Task: estimate the r2SCAN+rVV10 result for the etch step (*N)2(*NH)SiF + HF(g) + H2O(g) → (*N)(*NH)SiF2 + *NH + H2O(g) (HF breaking the Si-N back bond (to *N), with H2O as the proton's relay) on β-Si3N4(0001) passivated by 6.0 OH and 6.0 NH per nm² (A = 1.50 nm² per surface cell) (remark: the surface is metastable, as it has a lower form).
Answer: zero-point energy correction to the activation barrier, relative to the adsorbed state -0.03 eV, ZPE(TS) − ZPE(separated reactants) 0.14 eV, ΔZPE for co-adsorbing both reactant molecules prior to reaction 0.17 eV and zero-point correction to ΔEr, non-interacting reactants to non-interacting products 0.11 eV

Task: estimate the r2SCAN+rVV10 result for the etch step *CuF + *F → CuF2(g) (the Cu is an adatom, and takes F from the terrace) on Cu(100) with a terrace F coverage of 1.0 nm⁻² (A = 1.01 nm² per surface cell).
Answer: ΔZPE‡ -0.02 eV

Task: estimate the r2SCAN+rVV10 result for the reaction O-WF5* + BEt3 → O-WEtF4* + BEt2F (ligand swap with a co-reactant; following O-H* + WF6 → O-WF5* + HF; the grafted W is bonded to one O of the surface) on α-cristobalite SiO2(101) with 4.9 single silanols per nm² (1.63 nm² cell).
Answer: ΔZPE‡ (transition state minus adsorbed state) 0.01 eV, zero-point correction to ETS, with the separated reactants as the zero of energy -0.01 eV, zero-point vibrational energy (ZPVE) correction to the adsorption energy of the reactant before it reacts -0.02 eV and change in the reaction energy on including ZPE, for separated reactants going to separated products 0.00 eV

Task: estimate the r2SCAN+rVV10 result for the reaction O-H* + GaEt3 → O-GaEt2* + C2H6 (first ligand exchange) on hydroxylated bixbyite In2O3(111) with 3.4 bridging OH/nm² (lateral cell area of 1.78 nm²).
Answer: ΔZPE‡ (transition state minus adsorbed state) -0.08 eV, zero-point correction to ETS, with the separated reactants as the zero of energy -0.07 eV, zero-point vibrational energy (ZPVE) correction to the adsorption energy of the reactant before it reacts 0.02 eV and change in the reaction energy on including ZPE, for separated reactants going to separated products 0.03 eV

Q: What does r2SCAN+rVV10 give for the reaction SiCl4(g) + H* → SiCl3* + HCl(g) (exchange with a surface group; the two bonds swap partners) at a surface Si atom at a step's edge on H-covered Si(001)-2×1 with unrebonded SB steps (4.73 nm² cell)?
A: The ΔZPE‡ (transition state minus adsorbed state) is -0.09 eV, the zero-point correction to ETS, with the separated reactants as the zero of energy is -0.07 eV, the zero-point vibrational energy (ZPVE) correction to the adsorption energy of the reactant before it reacts is 0.01 eV and the change in the reaction energy on including ZPE, for separated reactants going to separated products is -0.04 eV.

Q: What does r2SCAN+rVV10 give for the reaction B(CH3)3(g) → B(CH3)2* + CH3* (dissociative adsorption) at two neighbouring top atoms (bare Si and bare Si) on otherwise hydrogen-covered 4H-SiC(0001) (lateral cell area of 0.98 nm²)?
A: The ΔZPE‡ (transition state minus adsorbed state) is -0.04 eV.

Task: estimate the r2SCAN+rVV10 result for the reaction N2H4 → NHNH2* + H* (dissociative adsorption) on unpassivated W(110) surface (lateral cell area of 1.13 nm²).
Answer: ΔZPE‡ (transition state minus adsorbed state) -0.18 eV, zero-point correction to ETS, with the separated reactants as the zero of energy -0.10 eV, zero-point vibrational energy (ZPVE) correction to the adsorption energy of the reactant before it reacts 0.09 eV and ZPE correction to the reaction energy, separated reactants → product -0.06 eV

Q: What does r2SCAN+rVV10 give for the etch step (*Ge)GeCl3 + H(g) → *Ge• + GeHCl3(g) (H• breaking the last Ge-Ge back bond; once the site has reacted with 2 Cl2) on Ge(100)-(2×1), with one Cl on each dimer atom (1.28 nm² cell) (remark: includes the strain of a crowded layer)?
A: The zero-point energy correction to the activation barrier, relative to the adsorbed state is 0.02 eV, the ZPE(TS) − ZPE(separated reactants) is 0.05 eV, the ΔZPE_ads (before reaction) is 0.03 eV and the zero-point correction to ΔEr, non-interacting reactants to non-interacting products is 0.20 eV.

Task: estimate the r2SCAN+rVV10 result for the etch step *AlBr2 + *Br → AlBr3(g) (the Al is an adatom, and takes Br from the terrace) on Al(111) with a terrace Br coverage of 3.6 nm⁻² (A = 1.10 nm² per surface cell).
Answer: ΔZPE‡ -0.01 eV and ZPVE correction to the reaction energy to the isolated products 0.00 eV

Task: estimate the r2SCAN+rVV10 result for the reaction H* + H* → H2(g) (recombinative desorption) at two neighbouring atoms of a step's edge (Si-H and Ge-H) on stepped Si(001)-2x1:H surface, SB steps, no rebonding at the edge (lateral cell area of 4.73 nm²).
Answer: zero-point energy difference between transition state and initial state -0.08 eV

Q: What does r2SCAN+rVV10 give for the etch step *OH + *OH → *O + H2O(g) (H2O forming from OH and a neighbouring OH; once the site has reacted with 2 HF) on bare anatase TiO2(101) (1.16 nm² cell) (remark: the initial surface may have a lower form)?
A: The ΔZPE‡ is -0.07 eV and the ZPVE correction to the reaction energy to the isolated products is -0.07 eV.

Q: What does r2SCAN+rVV10 give for the reaction WCl5 → WCl4* + Cl* (dissociative adsorption) on unpassivated Rh(111) surface (lateral cell area of 0.99 nm²) (remark: r2SCAN+rVV10's magnetism here may be an artefact)?
A: The ΔZPE‡ (transition state minus adsorbed state) is -0.01 eV, the zero-point correction to ETS, with the separated reactants as the zero of energy is 0.02 eV, the zero-point vibrational energy (ZPVE) correction to the adsorption energy of the reactant before it reacts is 0.03 eV and the ZPE correction to the reaction energy, separated reactants → product is 0.02 eV.

Task: estimate the r2SCAN+rVV10 result for the ligand transfer F* + BCl3 → Cl* + BFCl2, which hands Cl to a top Hf atom (originally bonded to 6 F) on amorphous HfF4 (1.39 nm² cell) (remark: a ligand has nearly transferred in the adsorbed state; one site of one small amorphous model).
Answer: zero-point energy correction to the activation barrier, relative to the adsorbed state -0.03 eV

Task: estimate the r2SCAN+rVV10 result for the reaction O-H* + Hf(NMe2)4 → O-Hf(NMe2)3* + HNMe2 (first ligand exchange) on hydroxylated wurtzite ZnO(0001), with 5.6 bridging OH per nm² (1.08 nm² cell) (remark: the polar slab has an unscreened field).
Answer: ΔZPE‡ (transition state minus adsorbed state) -0.10 eV, zero-point correction to ETS, with the separated reactants as the zero of energy -0.09 eV, zero-point vibrational energy (ZPVE) correction to the adsorption energy of the reactant before it reacts 0.00 eV and change in the reaction energy on including ZPE, for separated reactants going to separated products 0.07 eV

Task: estimate the r2SCAN+rVV10 result for the reaction O-H* + MoO2Cl2 → O-MoO2Cl* + HCl (first ligand exchange) on amorphous InGaZnO4 with 6.9 OH groups per square nanometer (lateral cell area of 1.16 nm²) (remark: one patch of a glass that a learned potential made).
Answer: ΔZPE‡ (transition state minus adsorbed state) -0.15 eV, zero-point correction to ETS, with the separated reactants as the zero of energy -0.11 eV, zero-point vibrational energy (ZPVE) correction to the adsorption energy of the reactant before it reacts 0.04 eV and change in the reaction energy on including ZPE, for separated reactants going to separated products -0.11 eV

Q: What does r2SCAN+rVV10 give for the reaction O-SiMe2(NMe2)* + H2O → O-SiMe2(OH)* + HNMe2 (co-reactant's ligand exchange; following O-H* + SiMe2(NMe2)2 → O-SiMe2(NMe2)* + HNMe2; the grafted Si is bonded to one O of the surface) on α-Al2O3(0001), hydroxylated, 15.3 bridging OH groups/nm² (lateral cell area of 1.37 nm²)?
A: The ΔZPE‡ (transition state minus adsorbed state) is -0.02 eV, the zero-point correction to ETS, with the separated reactants as the zero of energy is 0.07 eV, the zero-point vibrational energy (ZPVE) correction to the adsorption energy of the reactant before it reacts is 0.09 eV and the change in the reaction energy on including ZPE, for separated reactants going to separated products is 0.15 eV.